Ga$_5$Sr (space group P6/mmm) by r2SCAN => volume per atom 21 Å³/atom
Ba$_2$Cu$_2$Se$_5$Th (space group C2/m), (010) surface, 4.2 Å film by HSEsol => calculated smallest valence-to-conduction band gap at the same k-point 2.715 eV
S$_8$Sn$_3$Ta (space group P2/m) by r²SCAN+D3(BJ) => cell parameter a 6.402 angstrom, b-axis lattice constant 3.602 angstrom, cell length c 11.71 angstrom
AgGaSTe (space group Cc), substitutional indium impurity at the gallium site, 1 in 8 by optB88-vdW (remark: doubtful: it includes the strain energy of another functional's geometry) => substitution energy E$_{sub}$ 0.2 eV
In (space group P6$_3$/m), substitutional lead atom (8-fold site), 1 in 24 by HSE06 (remark: doubtful: the cells may differ in a second way, such as a distortion that only some of them made, so their differences needn't come from the stated change) => substitution energy E$_{sub}$ 0.0 eV
GeNi$_{10}$Si (space group P$\bar{1}$) by SevenNet-l3i5 (machine-learned potential) => transverse elastic wave velocity in the polycrystal 2.671 km s⁻¹, Debye characteristic temperature from elastic data 402.9 K
In$_3$N$_5$Sc$_2$ (space group R3m) by optPBE-vdW => calculated smallest valence-to-conduction band gap at the same k-point 0.898 eV
CsCu$_2$F$_6$Rb (space group I422) by HSE06 => calculated band-gap energy 0.0 eV